Calculated properties

We ran ωB97M-V/SMD//B3LYP-D4 on the intermediate in the aqueous oxidation of the Si-H bond of SiH2(GeH3)-H (a cluster model of SiGe) by peracetic acid with HF (3 further explicit waters, etchant at 1 mol/L, its parts already together, multistep oxidation; at this point: adduct) and found that its Wiberg bond order (WBO) of the silicon–hydrogen bond to the leaving group is 0.89, its q<sub>IAO</sub>(central Si) is 0.62 e, its leaving H atom charge (IAO) is -0.18 e and its Wiberg bond index (WBI) for the new Si-O bond is 0.29.

We ran ωB97M-V/SMD//B3LYP-D4 on the intermediate in the aqueous oxidation of the Si-H bond of Si(OH)-H on an edge of a ten-atom cage cut from silicon and capped with H, as on a (100) face (a cluster model of silicon) by H2O2 with HF (3 further explicit waters, etchant at 1 mol/L, its parts already together, multistep oxidation; at this point: adduct) and found that its Wiberg bond order (WBO) of the silicon–hydrogen bond to the leaving group is 0.89, its q<sub>IAO</sub>(central Si) is 0.74 e and its leaving H atom charge (IAO) is -0.16 e.

We ran ωB97M-V/SMD//B3LYP-D4 on the first transition state in the aqueous cleavage of the Si-H bond of Si-H at a corner of a ten-atom cage cut from silicon and capped with H, as on a (111) face (a cluster model of silicon) by water (helped by NH3) (3 further explicit waters, etchant at 1 mol/L, associative path; at this point: Si-O forms and H transfer) and found that its Wiberg bond order (WBO) of the silicon–hydrogen bond to the leaving group is 0.93, its q<sub>IAO</sub>(central Si) is 0.20 e, its leaving H atom charge (IAO) is -0.11 e and its WBI(Si–O, forming) is 0.15.

When the intermediate in the aqueous cleavage of the Si-H bond of Si(OH)-H on an edge of a ten-atom cage cut from silicon and capped with H, as on a (100) face (a cluster model of silicon) by HF with H3O⁺ (3 further explicit waters, etchant at 1 mol/L, its parts already together, associative path; at this point: adduct) is calculated with ωB97M-V/SMD//B3LYP-D4, the Wiberg bond order (WBO) of the silicon–hydrogen bond to the leaving group is 0.93, the q<sub>IAO</sub>(central Si) is 0.71 e, the leaving H atom charge (IAO) is -0.12 e and the Wiberg bond index (WBI) for the new Si-F bond is 0.44.

When the third transition state in the aqueous cleavage of the Si-H bond of SiH(NH2)2-H (a cluster model of hydrogen-rich nitride or polysilazane) by HF2⁻ (3 further explicit waters, etchant at 1 mol/L, associative path; at this point: Si-H breaks) is calculated with ωB97M-V/SMD//B3LYP-D4, the Wiberg bond order (WBO) of the silicon–hydrogen bond to the leaving group is 0.13, the q<sub>IAO</sub>(central Si) is 1.58 e and the leaving H atom charge (IAO) is -0.58 e.

We ran ωB97M-V/SMD//B3LYP-D4 on the first transition state in the aqueous oxidation of the Si-H bond of SiH(SiH3)(OH)-H (a cluster model of silicon) by H2O2 (3 further explicit waters, etchant at 1 mol/L, multistep oxidation; at this point: Si-O forms and H transfer) and found that its Wiberg bond order (WBO) of the silicon–hydrogen bond to the leaving group is 0.88, its q<sub>IAO</sub>(central Si) is 0.89 e, its leaving H atom charge (IAO) is -0.20 e and its WBI(Si–O, forming) is 0.34.

When the transition state in the aqueous cleavage of the Si-H bond of SiH(SiH3)2-H (a cluster model of silicon) by HF (1 further explicit water, etchant at 1 mol/L, direct path with no adduct; at this point: Si-F forms, Si-H breaks and H transfer) is calculated with ωB97M-V/SMD//B3LYP-D4, the Wiberg bond order (WBO) of the silicon–hydrogen bond to the leaving group is 0.60, the q<sub>IAO</sub>(central Si) is 0.60 e, the leaving H atom charge (IAO) is -0.26 e and the WBI(Si–F, forming) is 0.42.

When the transition state in the aqueous cleavage of the Si-H bond of Si(CH3)3-H (a cluster model of hydrogen-rich SiC or SiCO) by HF2⁻ (3 further explicit waters, etchant at 1 mol/L, direct path with no adduct; at this point: Si-F forms, Si-H breaks and H transfer) is calculated with ωB97M-V/SMD//B3LYP-D4, the Wiberg bond order (WBO) of the silicon–hydrogen bond to the leaving group is 0.32, the q<sub>IAO</sub>(central Si) is 1.45 e, the leaving H atom charge (IAO) is -0.31 e and the WBI(Si–F, forming) is 0.41.

When the third intermediate in the aqueous oxidation of the Si-H bond of SiH(NH2)2-H (a cluster model of hydrogen-rich nitride or polysilazane) by H2O2 (3 further explicit waters, etchant at 1 mol/L, multistep oxidation; at this point: adduct) is calculated with ωB97M-V/SMD//B3LYP-D4, the Wiberg bond order (WBO) of the silicon–hydrogen bond to the leaving group is 0.78, the q<sub>IAO</sub>(central Si) is 1.28 e and the leaving H atom charge (IAO) is -0.26 e.